First-principles data

Q: What does RPBE//rev-vdW-DF2 give for cyclo[CH(SiI3)CHCHCHCH] adsorbed on Si-terminated TiSi(210) (axes b < c < a) (remark: the same calculation in rev-vdW-DF2 missed its lab check)?
A: The adsorption energy ΔE_ads (exothermic negative) is -0.33 eV and the reaction energy of formation from gaseous HI, SiH4, CH4 and H2 is 4.55 eV.

Q: What does r2SCAN give for an In atom (bonded to 5 O; 2.99 Å from the defect) at an O vacancy holding one H (charge -1; as H on metal; the missing O was bonded to 3 In and 1 Zn; nearest metals In at 1.7 Å, Zn at 2.0 Å, Zn at 2.2 Å, Zn at 2.7 Å and Zn at 3.0 Å) in indium zinc oxide (amorphous, 1 In per 3 Zn) (remark: not checked against measurements; a learned potential made the glass; it may ionize in a larger cell; metals trap two of the electrons, and in HSE06 such forms are almost never as stable as charge +1; without the cell's charged background, about 0.2 eV higher per unit of positive charge; with the core hole its sign may differ)?
A: The initial-state In 1s core-level binding energy shift relative to the In average in the defect-free film is 0.28 eV and the In 1s BE shift (initial state only, same atom, defective minus pristine) is 0.10 eV.

Task: estimate the LAK on r2SCAN geometries result for a Zn atom (bonded to 4 O; to 5 O without the defect; 3.54 Å from the defect) at an O vacancy holding one H (charge -1; as H on metal; the missing O was bonded to 2 In, 1 Ga and 1 Zn; nearest metals Zn at 1.9 Å, In at 2.0 Å, In at 2.5 Å, Ga at 2.6 Å and Zn at 3.2 Å) in amorphous oxide with a metal composition of In:Ga:Zn = 2:1:2 (remark: such values missed their lab check; a learned potential made the glass; metals trap two of the electrons, and in HSE06 such forms are almost never as stable as charge +1).
Answer: C_Q (e²qQ/h) of ⁶⁷Zn 26.8 MHz

Task: estimate the rev-vdW-DF2//r2SCAN+rVV10 result for the reaction O-H* + TiCl4 → O-TiCl3* + HCl at a full inhibitor layer of bis(dimethylamino)dimethylsilane (bound by SiMe2(NMe2)2 + H* → SiC4H12N* + C2H7N; 2.1 per nm²), less one molecule per cell, on amorphous SiO2 with 4.1 OH/nm² (1.45 nm² surface unit cell) (remark: not checked against measurements; one patch of a glass that a learned potential made; the reference layer relaxed to a lower form; the slab has a lower form).
Answer: ΔE_rxn (separated reactants → adsorbed products) 0.06 eV and reaction energy to the fully separated products, referenced to the separated reactants 0.27 eV